{"compound": "wurtzite gallium nitride", "system": "As(N)-As(N) pair, spin magnetic moments of 0 and 1 μB in charge states +2 and +1, respectively", "method": "HSE06 + one-dimensional multiphonon theory", "remark": "other routes probably dominate; such values missed their lab check badly, and real capture can be far faster", "electron capture cross-section σn at 300 K via direct multiphonon emission, defect charge q = +2 before capture [cm²]": 9.5e-21, "electron capture cross-section σn at 150 K via direct multiphonon emission, defect charge q = +2 before capture [cm²]": 2.5e-21, "electron capture cross-section σn at 450 K via direct multiphonon emission, defect charge q = +2 before capture [cm²]": 3.3e-20, "electron capture coefficient Cn at 300 K by direct multiphonon capture, initial charge state +2 [cm³/s]": 2.5e-13, "Ea of the electron capture cross section around 300 K, defect initially in charge state +2 [eV]": 0.07}
{"compound": "InGaZnO4", "space_group": "P2/m", "system": "Al on Ga's site next to a vacancy of Ga, with its cations ordered, net spin 1 μB at charge -2 and 0 μB at charge -3, in a metastable form at charge -3", "method": "r2SCAN + one-dimensional multiphonon theory with HSE06 coupling", "remark": "the carrier changes its orbital on the way; from an extrapolated curve; other routes probably dominate; near or past the s-wave limit, so it only shows fast capture; such values missed their lab check badly, and real capture can be far faster", "hole-capture cross section of the -3 charge state at 300 K, direct multiphonon process [cm²]": 1.8e-14}